First-principles data

When a surface Ta atom (bonded to 10 Ta, and to O of the adsorbate; 0.1 Å above the adsorbate-free surface's top heavy atom; one of 3 alike) beside reacted N2O (split into N2 (on Ta) and O (on Ta)) on clean Ta(110) (0.81 nm⁻² coverage) is calculated with PBEsol ΔSCF on r²SCAN+rVV10 geometries (remark: other products may be lower), the Ta 4f7/2 BE (vs. E$_F$, one-point calibration to experiment) is 22.26 eV and the Ta 4f7/2 core-level shift with respect to the substrate line is 0.69 eV.